First-principles data

Task: estimate the LDA result for In₂STe₂ [R3m].
Answer: ΔHf -0.4 eV per atom

Q: What does r2SCAN give for a two-dimensional structure of SnSb₂Te₄?
A: The calculated energy gap is 0.8 eV.

Q: What does r2SCAN give for ScInN2 [R-3m]?
A: The electron effective mass is 0.73 mₑ.

Task: estimate the LAK result for FePtPdNi [Cmmm].
Answer: net magnetic moment μ 1.2 Bohr magnetons per atom